Computed values

Crystal & Case & Theory & Remark & d(C–H) at the transition state for the bond being cleaved [Å] & Modulus of the imaginary harmonic frequency of the transition structure on a rigid slab [cm-1] & net Bader charge on the adsorbate in the activated complex [e] & ZPE correction to E$_{a}$,fwd [eV] \\
\hline
reaction NiCp(NO)* → Ni(cyclo[CCHCHCHCH])(NO)* + H* on Ni/Si-terminated NiSi(010) (axes b < a < c) & - & rev-vdW-DF2 & - & 1.52 & 1339 & -2.28 & -0.21 \\
decomposition of surface-bound OCHCH$_{2}$CO to surface-bound OCCH$_{2}$CO and hydrogen adatom on Ir(100) & - & rev-vdW-DF2 & - & 1.34 & 565 & -0.54 & -0.13 \\
the reaction HCOOH* → COOH* + H* on Ru(0001) precovered with 1.3 hfac per nm² & 1.59 nm² cell, hfac: hexafluoroacetylacetonate & rev-vdW-DF2 & - & 1.40 & 481 & -0.47 & -0.17 \\
the reaction cyclo[CH(CH3)CH2CH2CH2CH2]* → cyclo[C(CH3)CH2CH2CH2CH2]* + H* on Sc/Si-terminated ScSi(010) (axes c < a < b) & - & rev-vdW-DF2 & - & 1.73 & 837 & -0.83 & -0.24 \\
reaction (Cp)* → cyclo[CCHCHCHCH]* + H* on Mo/Si-terminated tetragonal MoSi2(110) & - & rev-vdW-DF2 & - & 1.75 & 830 & -1.40 & -0.22 \\
decomposition of surface-bound CH$_{3}$C(CH$_{2}$)O to surface-bound CH$_{2}$C(CH$_{2}$)O and hydrogen adatom on Pt(111) & - & rev-vdW-DF2 & - & 1.45 & 841 & -0.09 & -0.14 \\
the reaction Hf(MeCp)* → Hf(cyclo[C(CH2)CHCHCHCH])* + H* on Si-terminated HfSi(210) (axes b < c < a) & - & rev-vdW-DF2 & the barrier may be too low, as DFT didn't follow the whole path & 1.64 & 860 & 0.27 & -0.16 \\
CH$_{3}$CHC* → CH$_{2}$CHC* + H* on the Si/Ti-terminated C54-TiSi$_{2}$(131) surface (lattice parameters a < b < c) & - & rev-vdW-DF2 & - & 1.62 & 798 & -1.72 & -0.15 \\